First-principles data

In experiments on SiO2 (P41212), the formation enthalpy is -906 kJ/mol, or -3.13 eV/atom (α-cristobalite, 298 K). At the LDA level, α-cristobalite SiO2 (P41212) shows a formation energy of -3.14 eV per atom.
According to PBEsol, ScInAl$_{2}$N$_{4}$ (R3m, no. 160) has a formation energy of -1.06 eV per atom.
According to PET-MAD-S 1.6 (machine-learned potential), Sr4S2BrCl3 (Cm) has a formation energy of -2.65 eV per atom.
At the r2SCAN+D3(BJ) level, SrCa2In2As4 (C2/m) shows a formation energy of -0.99 eV per atom.
According to PBEsol, Mn4HgSeTe4 (I-4) (remark: not the ground state) has a formation energy of 0.03 eV per atom.
According to HSE06, Ca$_{2}$LaS$_{3}$ (P$\bar{3}$m1, no. 164) has a formation energy of -2.30 eV per atom.
At the r2SCAN level, Y3Si (Pm-3m) shows a formation energy of -0.25 eV per atom.
According to r2SCAN, MgRh$_{2}$Si (P4/mmm, no. 123) has a formation energy of -0.79 eV per atom.